First-principles data

[r2SCAN] Ta2V4Si3C3 in C2/c: zz component of the Ta electric-field-gradient tensor in its principal axis system = -3.93 ×10²¹ V/m², asymmetry parameter η of the Ta EFG tensor = 0.20, Ta quadrupolar coupling magnitude = 301 MHz, maximum tantalum nuclear quadrupole resonance (NQR) frequency = 64.2 MHz
[r2SCAN] Sc2VRu3 in Cmmm: modulus of rigidity = 87.5 GPa, Young's modulus E = 227 GPa, ν = 0.30, mass density = 8.06 g/cc, bulk modulus of elasticity = 184 GPa, universal elastic anisotropy index = 0.34